DFT results

Q: What does DFT (r2SCAN) give for an O atom (bonded to 2 In, 1 Ga and 1 Zn; 3.39 Å from the defect) at an O vacancy with one H 3.2 Å away (charge -1; as H on metal; the missing O was bonded to 1 In, 1 Ga and 2 Zn; the metals nearest to the vacant site are Ga at 1.5 Å, In at 1.9 Å, Zn at 2.2 Å, In at 3.0 Å and In at 3.6 Å) in amorphous phase of In-Ga-Zn-O with 2:1:2 cation stoichiometry (remark: not checked against measurements; a learned potential made the glass; metals trap two of the electrons, and in HSE06 such forms are almost never as stable as charge +1; without the cell's charged background, about 0.2 eV higher per unit of positive charge; with the core hole its sign may differ)?
A: The O 1s BE shift (initial state only) vs. mean O BE of the defect-free film is 0.24 eV and the O 1s binding energy shift in the initial-state approximation, relative to the same atom without the defect is 0.29 eV.

Task: estimate the DFT (r2SCAN) result for near-interface H interstitial in the o-Hf0.5Zr0.5O2(100)/a-SiO2 stack (z = 6.4 Å into a-SiO2 (z = 0 at interface 1), nearest bonded atoms 1 O at q = +1 and 1 Si at q = -1) (remark: one site in one model; shallow levels aren't counted; its depth differs with its charge).
Answer: preferred charge state with EF at the top of the valence band of orthorhombic Hf0.5Zr0.5O2 1 e and favoured charge state with the Fermi level at the conduction band edge of orthorhombic Hf0.5Zr0.5O2 -1 e

Task: estimate the PBEsol on HSE06 geometries result for F on O's site next to W on Hf's site in HfZrO4 (space group Pc) (polar orthorhombic phase, Hf and Zr in alternate (001) planes, charge -1, spin 1, on the O site with 2 Hf and 1 Zr at a mean 2.11 Å, about C1 symmetry, nucleus: Zr with 7 O at 2.07 to 2.34 Å and 1 W at 2.81 Å, 2.81 Å from the atom with the most spin) (remark: hardly checked against measurements for such a metal; the isotropic part lacks core polarization).
Answer: axial hyperfine parameter b of ⁹¹Zr (defined by A∥ = a + 2b) 1.03 MHz

Q: What does hybrid DFT (HSE06) give for interstitial C near the interface of SiO2 on 4H-SiC(11-20) (4.7 Å into the amorphous SiO2 from interface 1, bonded to 2 O + 1 Si at charge +2, bonded to 1 O + 2 Si at charge -2) (remark: one site in one model; includes a wider rearrangement of the stack; the defect moves or rebonds away from this site; not converged with the cell's size; its depth differs with its charge; this method missed its lab check)?
A: The effective electron correlation energy, U_eff, of the defect in charge state 0 is 1.93 eV.

Task: estimate the HISS result for a Si vacancy near the interface of coherently strained Ge on Si(001) (3.4 Å deep on the Si side of interface 1, 4 Si bonds at the site) (remark: one site in one model; a nearby site is lower; a lower state of another sort isn't counted; the defect moves or rebonds away from this site; the same calculation in HSE06 missed its lab check).
Answer: effective electron correlation energy, U_eff, of the defect in charge state -1 0.26 eV

Task: estimate the rev-vdW-DF2 result for the reaction Ti(CH3)2(Cp)* → Ti(CH3)2* + (Cp)* on N/Ti-terminated TiN(100) (remark: this method puts whole depositions too far uphill).
Answer: energy of reaction with all species adsorbed separately 1.19 eV

Q: What does r²SCAN ΔSCF on r²SCAN+rVV10 geometries give for an N atom (bonded to 2 H and C, and to Ti of the surface) of intact adsorbed aniline on hydroxylated anatase TiO2(001) surface (4.7 terminal OH/nm²) (surface concentration Γ = 0.78 nm⁻²) (remark: the real surface's full reconstruction is left out)?
A: The N 1s binding energy (referenced to the vacuum level of the adsorbate-free surface, calibrated to one measured line) is 405.66 eV.

Q: What does r²SCAN+rVV10 give for the etch step CCl4(g) → CCl3 (on 1 Ir) + Cl (on 1 Ir), where the CCl3 is held only through its Cl, with no bond from its C to the surface (CCl4 breaking its C-Cl bond) on pristine IrO2(110) surface (lateral cell area of 1.20 nm²) (remark: not checked against measurements; a far lower form of the product probably exists)?
A: The reverse barrier is 0.06 eV.

Task: estimate the r²SCAN+rVV10 result for the reaction F* + SiMe3* → SiMe3F (ligand's removal by a reducing agent's fragment; following SiMe3F → SiMe3* + F*; the grafted Si is bonded to three Cu of the surface) on clean Cu(111) (0.88 nm² slab cell) (remark: not checked against measurements).
Answer: energy of reaction to the separated products -0.30 eV, ΔEr to the adsorbed product state, prior to desorption -0.78 eV and E_des (product) 0.48 eV

Task: estimate the r²SCAN+rVV10//rev-vdW-DF2 result for the surface reaction HCHO_ads → HCO_ads + H_ads on Ru(0001) with 2.0 × 10¹⁴ cm⁻² of preadsorbed CH2CHCHCH2 (simulation cell of 1.02 nm² in the surface plane) (remark: the same calculation in rev-vdW-DF2 missed its lab check on clean surfaces' barriers).
Answer: intrinsic activation energy of the surface step, from the adsorbed reactant 0.15 eV and transition-state destabilisation relative to the clean surface, both energies referenced to the gas (positive = less stable) -0.06 eV

Q: What does RPBE//rev-vdW-DF2 give for the elementary step *MoOBr → *MoO + *Br on tetragonal-phase MoSi2(110) with mixed Mo/Si termination?
A: The intrinsic activation energy of the surface step, from the adsorbed reactant is 1.78 eV.

Q: What does PBEsol ΔSCF on r²SCAN+rVV10 geometries give for a surface Ga atom (bonded to 5 O; 1.7 Å below the adsorbate-free surface's top heavy atom) beside reacted AlEt3 (split into C4H10Al (on Ga and O) and C2H5 (on Ga)) on clean β-Ga2O3(010) slab (surface concentration Γ = 0.73 nm⁻²) (remark: its lab check passed, but had no case like this; the surface is metastable, as it has a lower form; its calibration, in a metal, may not carry over; other products may be lower)?
A: The Ga 2p3/2 binding energy (referenced to the vacuum level of the adsorbate-free surface, calibrated to one measured line) is 1123.29 eV.

Task: estimate the optB88-vdW on rev-vdW-DF2 geometries result for an ordered monolayer of the alcohol C4H10O (R-OH → RO* + ½ H2, R = butyl) on bare Rh(111) (4.6 molecules per nm², 2 per cell) (remark: not checked against measurements).
Answer: average reaction energy per adsorbate (uncoated surface and gas as reference, negative = favourable) -0.70 eV

Q: What does r²SCAN+rVV10//rev-vdW-DF2 give for SiBr3* → SiBr2* + Br* on the Sc/Si-terminated ScSi(010) surface (lattice constants c < a < b) (remark: not checked against measurements)?
A: The energy of reaction with all species adsorbed separately is -1.43 eV.

Q: What does HSE06 on r²SCAN geometries (VASP) give for S replacing Se at the I2 fault, (0001) plane, in hexagonal cadmium selenide (space group P6_3mc, #186) (net charge 0 e) (remark: not checked against measurements)?
A: The segregation energy at the site closest to the fault plane (negative = bound) is 0.007 eV and the E_seg at the most stable site near the fault, negative for binding is 0.002 eV.

Task: estimate the hybrid DFT (HSE06) result for silicon-site mercury in quartz (silicon dioxide) (space group P3_221, #154) (charge +1, spin 3/2, about C1 symmetry, nucleus: O with 1 Si at 1.62 Å and 1 Hg at 1.93 Å, 2.97 Å from the atom with the most spin) (remark: a lower, rearranged state exists; the ground state is unsure).
Answer: isotropic ¹⁷O HFCC -5.52 MHz, anisotropic ¹⁷O hyperfine coupling constant b (A∥ = a + 2b) -6.32 MHz, oxygen-17 quadrupole coupling constant (QCC) -6.60 MHz, quadrupole asymmetry parameter 0.20, Voronoi spin population of the atom 0.120 electrons and atomic s spin population ρs (PAW sphere) 0.003 electrons

Task: estimate the DFT (r2SCAN) result for a Zn atom (bonded to 4 O; 3.33 Å from the defect) at interstitial H (charge +1; as a hydroxyl; nearest metals Zn at 2.2 Å, Zn at 2.5 Å, In at 2.6 Å, In at 2.6 Å and In at 2.8 Å) in amorphous In-Zn oxide (In:Zn = 1:2) (remark: not checked against measurements; a learned potential made the glass; without the cell's charged background, about 0.2 eV higher per unit of positive charge; with the core hole its sign may differ).
Answer: Zn 1s BE shift (initial state only) vs. mean Zn BE of the defect-free film 0.09 eV and Zn 1s binding energy shift in the initial-state approximation, relative to the same atom without the defect 0.07 eV

Task: estimate the DFT (r2SCAN) result for beryllium impurity atoms dissolved in hexagonal tantalum disilicide (space group P6_222, #180) (element-rich limits at μi = μi(pure element) or where a vacancy formation energy reaches zero, other compounds neglected) (remark: not checked against measurements).
Answer: Ta-rich equilibrium activation enthalpy of interstitial diffusion, with its most stable site as the zero of energy 3.80 eV and Si-rich equilibrium activation enthalpy of interstitial diffusion, with its most stable site as the zero of energy 3.11 eV

Q: What does PBEsol on HSE06 geometries give for silicon-site rhodium in 4H-silicon carbide (4H polytype, charge -2, spin 3/2, on the hexagonal site of Si, about C3v symmetry, nucleus: Si with 4 C at 1.82 to 1.91 Å, 3.09 Å from the atom with the most spin, mean of 3 alike)?
A: The Voronoi spin population of the atom is 0.026 electrons.

Task: estimate the DFT (r2SCAN) result for an O atom (bonded to 2 In and 1 Ga; 2.90 Å from the defect) at an O vacancy holding one H (charge -1; as H on metal; the missing O was bonded to 3 In; nearest metals In at 1.4 Å, In at 2.2 Å, In at 2.6 Å, In at 3.6 Å and Ga at 3.8 Å) in amorphous phase of In-Ga-Zn-O with 4:1:1 cation stoichiometry (remark: not checked against measurements; a learned potential made the glass; metals trap two of the electrons, and in HSE06 such forms are almost never as stable as charge +1; includes a lasting rearrangement of the glass; without the cell's charged background, about 0.2 eV higher per unit of positive charge; with the core hole its sign may differ).
Answer: O 1s BE shift (initial state only) vs. mean O BE of the defect-free film 0.53 eV and O 1s binding energy shift in the initial-state approximation, relative to the same atom without the defect 0.18 eV

Task: estimate the LAK on r²SCAN geometries result for a Ga atom (bonded to 5 O at 1.88 to 2.00 Å) (the higher in coupling of 2 such) in amorphous In-Ga-O with In:Ga = 1:5 (non-defective cell, melt-quench realization 4) (remark: such values missed their lab check; a learned potential made the glass).
Answer: C_Q (e²qQ/h) of ⁷¹Ga 8.4 MHz

Task: estimate the PBEsol ΔSCF on r²SCAN+rVV10 geometries result for a C atom (in CH3; bonded to 3 H, and to 3 Ta of the surface; one of 2 alike) of reacted InMe3 (split into CH3In (on Ta) and 2 × CH3 (on Ta)) on bare Ta(110) (coverage 0.81 per nm²) (remark: its lab check passed, but had no case like this; other products may be lower).
Answer: C 1s BE (vs. EF, one-point calibration to experiment) 284.26 eV

Task: estimate the PBEsol ΔSCF on r²SCAN+rVV10 geometries result for a Ga atom (bonded to 3 C, and to 3 W of the surface) of intact adsorbed GaMe3 on clean W(110) (surface concentration Γ = 0.88 nm⁻²) (remark: its lab check passed, but had no case like this; its calibration, in a metal, may not carry over; at best metastable, as a reacted form is lower).
Answer: Ga 2p3/2 BE (vs. EF, one-point calibration to experiment) 1116.11 eV

Task: estimate the hybrid DFT (HSE06) result for a pair made of germanium-site aluminum and oxygen-site fluorine in α-quartz germanium oxide (charge +1, spin 1/2, about C1 symmetry, nucleus: Ge with 4 O at 1.72 to 1.84 Å, 1.84 Å from the atom with the most spin) (remark: HSE06, which gave the structure, may spread the hole too far).
Answer: nuclear quadrupole coupling constant CQ of ⁷³Ge -53.4 MHz, quadrupole asymmetry parameter 0.19, Voronoi spin population of the atom -0.009 electrons, atomic s spin population ρs (PAW sphere) -0.004 electrons, spin-up minus spin-down p occupation in the atom's PAW sphere -0.012 electrons and Nd↑ − Nd↓ in the atom's PAW sphere 0.002 electrons